Computed values

- RbK₄CuAs₂ (rubidium potassium copper arsenide) (#194): r²SCAN+rVV10 energy separation between the two highest valence bands 0.00 eV
- Cs₃LiMg₂Br₈ (cesium lithium magnesium bromide) (#164): r²SCAN+rVV10 energy separation between the two highest valence bands 0.01 eV
- KCaRhCl6 (P-31c): r²SCAN+rVV10 energy separation between the two highest valence bands 0.00 eV
- C₁₂H₁₆N₂O₅ (#2): r²SCAN+rVV10 energy separation between the two highest valence bands 0.07 eV
- Cs-Rb-Na-Bi compound CsRbNaBi (#186): r²SCAN+rVV10 energy separation between the two highest valence bands 0.00 eV
- K₃DySc₂Te₆ (potassium dysprosium scandium telluride) (#12): r²SCAN+rVV10 energy separation between the two highest valence bands 0.00 eV
- K2ThW3O12 (R-3m): r²SCAN energy separation between the two highest valence bands 0.01 eV
- KLi₂SrH₅ (potassium lithium strontium hydride) (#123): r²SCAN energy separation between the two highest valence bands 1.32 eV
- Na₃ReO₄(OH)₂ (#11): r²SCAN energy separation between the two highest valence bands 0.00 eV
- TlYSeS (#187): r²SCAN+rVV10 energy separation between the two highest valence bands 0.80 eV
- GaTiTaO₆ (gallium titanium tantalum oxide) (#102): r²SCAN energy separation between the two highest valence bands 0.31 eV
- ErMgInS₄ (erbium magnesium indium sulfide) (#74): r²SCAN energy separation between the two highest valence bands 0.00 eV
- Pb3ZrTi2O9 (Cm): r²SCAN energy separation between the two highest valence bands 0.58 eV
- C₃₀H₄₆ (#2): r²SCAN+rVV10 energy separation between the two highest valence bands 0.38 eV
- La₂Se₃ (lanthanum selenide) (#167): r²SCAN+rVV10 energy separation between the two highest valence bands 0.00 eV
- C16H14N4NiO6S4 (P-1): r²SCAN+rVV10 energy separation between the two highest valence bands 0.03 eV
- KCaInCl₄ (potassium calcium indium chloride) (#107): r²SCAN+rVV10 energy separation between the two highest valence bands 0.97 eV
- Rb₃Nb₂S₁₁ (rubidium niobium sulfide) (#14): r²SCAN+rVV10 energy separation between the two highest valence bands 0.00 eV
- Rb₆AuI₂Br₃ (#12): r²SCAN+rVV10 energy separation between the two highest valence bands 0.57 eV
- CsYMgCl6 (P312): r²SCAN+rVV10 energy separation between the two highest valence bands 0.00 eV
- Y₂CdF₈ (yttrium cadmium fluoride) (#12): r²SCAN energy separation between the two highest valence bands 0.00 eV
- KLu₅Se₈ (potassium lutetium selenide) (#12): r²SCAN+rVV10 energy separation between the two highest valence bands 0.01 eV
- Fr₂InGaCl₆ (francium indium gallium chloride) (#225): r²SCAN+rVV10 energy separation between the two highest valence bands 1.76 eV
- KAgO (potassium silver oxide) (#139): r²SCAN energy separation between the two highest valence bands 0.13 eV